crystal  symmetry  case  functional  distance from the B atom to its nearest neighbour, P (charge 0) [Å]  displacement of the B atom from the lattice site (charge 0) [Å]
InAlP2  P-4m2  B on In's site  HSE06  2.09  0.01